Calculated properties

titanium niobium germanide (Ti₃Nb₂Ge₄) (Pnma) by r²SCAN → mean Bader basin volume (Ti) 10.5 Å³, mean Bader basin volume (Nb) 16.3 Å³, mean Bader basin volume (Ge) 20.0 Å³
strontium palladium silicide (Sr₂Pd₂Si) (Fdd2) by r²SCAN → resistivity times mean free path along worst axis 236 ×10⁻¹⁶ Ω m²
cerium gold bromide (CeAuBr₆) (C2/m) by HSE → sizes of the largest moments within atomic spheres (Au) 0.36 μB, sizes of the largest moments within atomic spheres (Br) 0.10 μB
plutonium silicide (PuSi₂) (P6/mmm) by r²SCAN → electrons per atom (filled shells, Pu 6d) 2.6, band centre from the Fermi level (filled shells, Pu 6d) -3.54 eV, electrons per atom (filled shells, Pu 5f) 5.5, band centre from the Fermi level (filled shells, Pu 5f) -0.93 eV, electrons per atom (filled shells, Si 3p) 2.6, band centre from the Fermi level (filled shells, Si 3p) -4.03 eV
bismuth copper fluoride (BiCu₂F₈) (I422) by r²SCAN → nearest neighbours (Cu–F) 1.82 Å, nearest neighbours (Bi–F) 2.33 Å
barium rhodium plutonium oxide (BaRhPuO₆) (P3̄1c) by r2SCAN+U → volume 15.9 Å³ per atom
mercury manganese sulfide (HgMn₄S₈) (P1̄) by r2SCAN+rVV10 → magnetic moment 0.00 μB per atom
La₂SiO₄Se (Pbcm) by r2SCAN + spin-orbit coupling → valence spin splitting 0.00 meV, valence spin splitting coefficient α 0.00 eV Å, conduction spin splitting 0.00 meV, conduction spin splitting coefficient α 0.00 eV Å
intermetallic Mg₈IrSn₂ (Immm) by r²SCAN → nearest neighbours (Mg–Ir) 2.61 Å, nearest neighbours (Mg–Mg) 2.94 Å, nearest neighbours (Mg–Sn) 2.96 Å
titanium palladium carbide (Ti₃PdC) (Imma) by r²SCAN → plasma frequency 2.72 eV, rms Fermi velocity 3.10 ×10⁵ m/s, resistivity times mean free path 22.3 ×10⁻¹⁶ Ω m², lowest plasma frequency 2.48 eV, highest plasma frequency 2.84 eV, resistivity times mean free path along best axis 20.3 ×10⁻¹⁶ Ω m²
lead zirconium fluoride (PbZrF₆) (Fm3̄m) by r²SCAN → field gradient Vzz (Pb) 0.00 ×10²¹ V/m², field gradient Vzz (Zr) 0.00 ×10²¹ V/m², field gradient Vzz (F) 5.07 ×10²¹ V/m², field gradient's asymmetry (F) 0.00
radium cobalt tantalum oxide (Ra₃CoTa₂O₉) (P3̄m1) by r2SCAN+U → formation energy -3.05 eV per atom
Hf3TiC2Se2 (P3m1) by r²SCAN → colour CIELAB (L*) 71, colour CIELAB (a*) 6, colour CIELAB (b*) 11, colour CIELAB (C*) 12
intermetallic HfNi₂Zn (Fm3̄m) by r²SCAN → formation energy -0.42 eV per atom
barium iridium sulfide (BaIr₄S₈) (C2/m) by r²SCAN → electron mass (along b) 1.6 m_e, electron mass (at 15° from c) 2.0 m_e, electron mass (at 15° from the normal to the bc plane) 3.0 m_e
La3Pd4Cu2 (C2/m) by r²SCAN → mean interband ε2 from 800 to 2500 nm 27